According to G₀W₀@HSE06 with spin-orbit coupling, Bi₂GeTe₄ (R3̄m) has an E_inv (G0W0, negative for inverted bands) of 0.18 eV and an energy margin of the class assignment at the G0W0 level of 0.18 eV.

At the G₀W₀@HSE06 with spin-orbit coupling level, Sn₆S₅ (C2/m) shows an E_inv (G0W0, negative for inverted bands) of 0.63 eV and an energy margin of the class assignment at the G0W0 level of 0.63 eV.

According to G₀W₀@HSE06 with spin-orbit coupling, In2GeTe (I-42d) has an E_inv (G0W0, negative for inverted bands) of 0.49 eV and an energy margin of the class assignment at the G0W0 level of 0.49 eV.

At the G₀W₀@HSE06 with spin-orbit coupling level, rocksalt SnTe shows an E_inv (G0W0, negative for inverted bands) of 0.01 eV and an energy margin of the class assignment at the G0W0 level of 0.01 eV.

At the G₀W₀@HSE06 with spin-orbit coupling level, zincblende SnGe shows an E_inv (G0W0, negative for inverted bands) of -0.22 eV and an energy margin of the class assignment at the G0W0 level of 0.22 eV.

According to G₀W₀@HSE06 with spin-orbit coupling, chalcopyrite MgSnAs₂ (I4̄2d) has an E_inv (G0W0, negative for inverted bands) of 1.54 eV and an energy margin of the class assignment at the G0W0 level of 1.54 eV.

According to G₀W₀@HSE06 with spin-orbit coupling, zincblende GaBi has an E_inv (G0W0, negative for inverted bands) of -1.86 eV and an energy margin of the class assignment at the G0W0 level of 1.86 eV.

At the G₀W₀@HSE06 with spin-orbit coupling level, CdTa2N3 (P63/mcm) shows an E_inv (G0W0, negative for inverted bands) of -0.45 eV and an energy margin of the class assignment at the G0W0 level of 0.38 eV.

According to G₀W₀@HSE06 with spin-orbit coupling, MoAlB MAB phase (Cmcm) has an E_inv (G0W0, negative for inverted bands) of -0.30 eV and an energy margin of the class assignment at the G0W0 level of 0.30 eV.

At the G₀W₀@HSE06 with spin-orbit coupling level, Sc₂OsPt (Fm3̄m) shows an E_inv (G0W0, negative for inverted bands) of -0.82 eV and an energy margin of the class assignment at the G0W0 level of 0.25 eV.

At the G₀W₀@HSE06 with spin-orbit coupling level, Y₂MgSn₂ (P4/mbm) shows an E_inv (G0W0, negative for inverted bands) of -0.70 eV and an energy margin of the class assignment at the G0W0 level of 0.02 eV.

At the G₀W₀@HSE06 with spin-orbit coupling level, IrGeAs (P2₁/c) shows an E_inv (G0W0, negative for inverted bands) of 0.99 eV and an energy margin of the class assignment at the G0W0 level of 0.99 eV.

According to G₀W₀@HSE06 with spin-orbit coupling, HgInPSe (R3m) has an E_inv (G0W0, negative for inverted bands) of 0.74 eV.

At the G₀W₀@HSE06 with spin-orbit coupling level, La2Ge2Se (R-3m) shows an E_inv (G0W0, negative for inverted bands) of -0.95 eV and an energy margin of the class assignment at the G0W0 level of 0.11 eV.

At the G₀W₀@HSE06 with spin-orbit coupling level, Si-I shows an E_inv (G0W0, negative for inverted bands) of 3.55 eV and an energy margin of the class assignment at the G0W0 level of 3.55 eV.

At the G₀W₀@HSE06 with spin-orbit coupling level, ZrMo₂Al₄ (I4/mmm) shows an E_inv (G0W0, negative for inverted bands) of -0.01 eV and an energy margin of the class assignment at the G0W0 level of 0.01 eV.